Simulation summary

PdPtAu6 (P4/mmm)
functional: r2SCAN meta-GGA
electric field gradient V_zz at Pt: 0.12 ×10²¹ V/m²
asymmetry parameter of the electric field gradient at Pt: 0.00

V4MnNi15 (P4/mmm)
functional: r2SCAN + spin-orbit coupling
MCA constant: -0.065 MJ/m³
E_MCA: -0.030 meV per magnetic atom